Compound & Symmetry & Case & Method & Result \\
\hline
Re$_2$Ba$_6$ON$_6$ & R$\bar{3}$ & - & r2SCAN & vibrational free energy (50 K) 41 meV/atom; vibrational free energy (100 K) 36 meV/atom; vibrational free energy (200 K) 15 meV/atom; vibrational free energy (298 K) -16 meV/atom; vibrational free energy (600 K) -152 meV/atom; vibrational free energy (1000 K) -389 meV/atom \\
SrNiC2 & Amm2 & - & HSE06 with spin–orbit coupling & undoped conductivity over relaxation time (a, 300 K) 0.00010 ×10¹⁸ per Ω m s; undoped conductivity over relaxation time (a, 600 K) 0.042 ×10¹⁸ per Ω m s; undoped conductivity over relaxation time (a, 900 K) 0.42 ×10¹⁸ per Ω m s; undoped conductivity over relaxation time (b, 300 K) 0.00011 ×10¹⁸ per Ω m s; undoped conductivity over relaxation time (b, 600 K) 0.047 ×10¹⁸ per Ω m s; undoped conductivity over relaxation time (b, 900 K) 0.49 ×10¹⁸ per Ω m s \\
InBi$_2$AgS$_5$ & Cmc2$_1$ & conduction electrons & HSE06 with spin–orbit coupling & Seebeck coefficient at 900 K (doping 1e+18 per cm³) -648 μV/K; Seebeck coefficient at 900 K (doping 1e+19 per cm³) -450 μV/K; Seebeck coefficient at 900 K (doping 1e+20 per cm³) -259 μV/K; Seebeck coefficient at 900 K (doping 1e+21 per cm³) -101 μV/K \\
spinel MgY$_2$S$_4$ & - & conduction electrons & r2SCAN with spin–orbit coupling & Seebeck coefficient at 900 K (doping 1e+18 per cm³) -550 μV/K; Seebeck coefficient at 900 K (doping 1e+19 per cm³) -354 μV/K; Seebeck coefficient at 900 K (doping 1e+20 per cm³) -176 μV/K; Seebeck coefficient at 900 K (doping 1e+21 per cm³) -92 μV/K \\